free-standing (101) slab of polar orthorhombic (Pca21) Hf0.5Zr0.5O2 with 8 cation layers, polar axis c, Hf and Zr in alternate planes, with 2 × (F⁻ added on the positive face and O replaced by F on the negative face) per 37 Å² cell
functional: PBEsol on r²SCAN+rVV10 geometries
remark: not checked against measurements
energy of the parent bulk crystal relative to the bulk monoclinic (P21/c) phase: 55.2 meV per cation

free-standing (001) slab of polar orthorhombic (Pca21) HfO2 with 4 cation layers, polar axis c, bare, faces named by its polarization as cut
functional: PBEsol on r²SCAN+rVV10 geometries
remark: not checked against measurements
energy of the parent bulk crystal relative to the bulk monoclinic (P21/c) phase: 60.0 meV per cation

isolated slab with 6 metal-atom layers built from bulk P42/nmc ZrO2 in the (110) orientation, indexed on a 3.6 × 3.6 × 5.2 Å cell, with 1 × (O replaced by NH) on each face per 26 Å² cell
functional: HSE06 on r²SCAN+rVV10 geometries
remark: not checked against measurements
energy of the parent bulk crystal relative to the bulk monoclinic (P21/c) phase: 95.3 meV per cation